DFT results

r2SCAN on HSE06 geometries run on monoclinic O2Zr (P2_1/c, No. 14), nitrogen–hafnium defect pair (N_O–Hf_Zr), charge 0, spin 1/2, on the O site with 3 Zr at a mean 2.09 Å, about C1 symmetry, nucleus: O with 3 Zr at 2.05 to 2.15 Å, 2.83 Å from the atom with the most spin (remark: this charge is never the stable one; in a test radical the isotropic part was over 25% off the all-electron value) finished: isotropic hyperfine interaction with the oxygen-17 nucleus = -7.12 MHz, axial component of the ¹⁷O hyperfine tensor, (A∥ − A_iso)/2 = -4.83 MHz
DD-PBE0 on HSE06 geometries run on monoclinic HfO2, lutetium–lutetium defect pair (Lu_Hf–Lu_Hf), charge -1, spin 1/2, about C1 symmetry, nucleus: O with 2 Hf at 2.01 to 2.03 Å and 1 Lu at 2.25 Å, 2.79 Å from the atom with the most spin (remark: this charge is never the stable one) finished: isotropic hyperfine interaction with the oxygen-17 nucleus = -2.40 MHz, axial component of the ¹⁷O hyperfine tensor, (A∥ − A_iso)/2 = -4.09 MHz, nuclear quadrupole coupling constant of ¹⁷O = 1.03 MHz, net unpaired spin inside the atomic Voronoi polyhedron = 0.021 electrons
DD-PBE0 on HSE06 geometries run on α-Al2O3, zirconium–germanium defect pair (Zr_Al–Ge_Al), charge +1, spin 1/2, about C3 symmetry, nucleus: O with 1 Ge at 1.82 Å and 3 Al at 1.88 to 2.06 Å, 1.82 Å from the atom with the most spin, mean of 3 alike (remark: this charge is never the stable one) finished: isotropic hyperfine interaction with the oxygen-17 nucleus = -51.7 MHz, axial component of the ¹⁷O hyperfine tensor, (A∥ − A_iso)/2 = -9.14 MHz, nuclear quadrupole coupling constant of ¹⁷O = -4.08 MHz, net unpaired spin inside the atomic Voronoi polyhedron = 0.051 electrons